Computed values

According to r²SCAN, tetragonal (P42/nmc) HfO2 with Y on 6.25% of the cation sites, compensating vacancies on 1.56% of the O sites and uncompensated vacancies on 1.56% of the O sites (stress-free, one quasi-random Hf30Y2O62 cell) (remark: the same calculation in r2SCAN+rVV10 missed its lab check; the tetragonal cell is distorted, and is tetragonal only on average) has a one third of the trace of the static dielectric tensor at fixed strain of 30.6, an ε_min^S (static, smallest principal value) of 20.8, an intermediate principal value of the clamped static dielectric tensor of 31.4 and a maximum principal value of the clamped static dielectric tensor (constant strain) of 39.6.
According to r2SCAN+rVV10, polar orthorhombic Hf0.5Zr0.5O2 (space group 29) with a cation-site Sn fraction of 6.25% (stress-free, one quasi-random Hf15Zr15Sn2O64 cell) has a one third of the trace of the static dielectric tensor at fixed strain of 22.8, a static dielectric constant along the long a axis at fixed strain of 19.7, an ε_22^S (static) of 24.3 and a static k value along the polar c axis at fixed strain of 24.4.
At the r2SCAN+rVV10 level, Al/Ta co-substituted Pca2₁ HfO2 (Al on 12.5% of cation sites, Ta on 12.5% of cation sites) (stress-free, one quasi-random Hf24Al4Ta4O64 cell) shows a one third of the trace of the static dielectric tensor at fixed strain of 23.7, a static dielectric constant along the long a axis at fixed strain of 18.3, an ε_22^S (static) of 26.3 and a static k value along the polar c axis at fixed strain of 26.6.
According to LDA, polar orthorhombic (Pca21) ZrO2 with Ce on 12.5% of the cation sites ((001) film at -2% biaxial strain, one quasi-random Zr28Ce4O64 cell) (remark: not checked against measurements) has a one third of the trace of the static dielectric tensor at fixed strain of 27.0, a static dielectric constant normal to the film at fixed strain of 32.3, a mean high-frequency relative permittivity of 5.81, a static dielectric constant along the long a axis at fixed strain of 22.0, an ε_22^S (static) of 26.8 and a static k value along the polar c axis at fixed strain of 32.3.
According to r2SCAN+rVV10, HfO2 in the polar orthorhombic Pca2_1 phase ((011) film at +2% biaxial strain) (remark: not checked against measurements) has a one third of the trace of the static dielectric tensor at fixed strain of 23.1, a static dielectric constant normal to the film at fixed strain of 23.3, a mean high-frequency relative permittivity of 4.72, a static dielectric constant along the long a axis at fixed strain of 20.2, an ε_22^S (static) of 24.8 and a static k value along the polar c axis at fixed strain of 24.4.
At the LDA level, monoclinic (P21/c) HfO2 with Ce on 6.25% of the cation sites (clamped to the polar phase's (111) plane at +2% biaxial strain, in its own lowest orientation, one quasi-random Hf30Ce2O64 cell) (remark: not checked against measurements) shows a one third of the trace of the static dielectric tensor at fixed strain of 19.6, a static permittivity normal to the film at fixed strain, with its long axis at about 55° to the film's normal, its twofold axis at about 55° to the film's normal and the normal within its obtuse angle of 20.3, a mean high-frequency relative permittivity of 5.32, an ε_min^S (static, smallest principal value) of 16.7, an intermediate principal value of the clamped static dielectric tensor of 20.5 and a maximum principal value of the clamped static dielectric tensor (constant strain) of 21.5.
According to r2SCAN+rVV10 with PBEsol's Born charges and ε∞, a rutile-based superlattice of TiO2 and SiO2 layered parallel to the (101) plane (2 and 2 cation planes in turn, stress-free, space group P21/c, the ideal rutile cell's axes, single domain at 0 K and fixed strain) (remark: this method missed its lab check; undoped rutile TiO2 comes out much too soft) has an isotropic average of the static dielectric tensor of 31.1, a static permittivity ε_⊥ perpendicular to the layers of 23.9, a total (electronic + ionic) dielectric constant along a of 30.0, a static dielectric tensor component ε_bb of 41.2 and a static permittivity ε_c of 22.0.
According to LDA, t-phase (P42/nmc) ZrO2 with Al and Gd dopants on 3.12% and 3.12% of the cation sites and compensating vacancies on 1.56% of the O sublattice (stress-free, one quasi-random Zr30AlGdO63 cell) (remark: the same calculation in r2SCAN+rVV10 missed its lab check) has a one third of the trace of the static dielectric tensor at fixed strain of 36.4, an ε_min^S (static, smallest principal value) of 22.1, an intermediate principal value of the clamped static dielectric tensor of 42.8 and a maximum principal value of the clamped static dielectric tensor (constant strain) of 44.3.